Calculated properties

cobalt platinum silicide (Co3PtSi8) [Pm-3m] by r2SCAN-L -> density of states within about 0.4 eV of the Fermi level 0.321 states/eV per atom
ordered Ga0.5Al0.5N [R-3m], at 16 gigapascals by r²SCAN -> volume 8.4 Å³/atom
hafnium niobium vanadium sulfide (Hf2NbV5S12) [P1], (001) plane strained biaxially by +2.4% by r²SCAN -> volume 20.6 Å³/atom
NiCu4Sn [F-43m] by HSEsol -> density of states within about 0.2 eV of the Fermi level 0.458 states/eV per atom